Ge–Si bond cleavage in Ge(SiH₃)(OH)₂-SiH₃ (a cluster model of SiGe) by H₂F₃⁻ in aqueous solution, 3 further explicit waters, etchant at 1 mol/L, direct path with no adduct by r²SCAN-D4/SMD//B3LYP-D4 (remark: this method missed its lab check; the change with temperature is unreliable; ωB97M-V's barriers for Ge and SiGe are far above those from measured etch rates) => log10 of the per-bond transition state theory rate in s⁻¹ at 80 °C in 1 M etchant -7.6
the aqueous cleavage of the Ge-O bond of GeH(GeH3)2-OH (a cluster model of germanium) by H2O2 (keeping its O-O bond), 3 further explicit waters, etchant at 1 mol/L, associative path by PBE0-D3(BJ)/SMD//B3LYP-D4 (remark: this method missed its lab check; the change with temperature is unreliable) => log10 of the per-bond transition state theory rate in s⁻¹ at 80 °C in 1 M etchant -2.5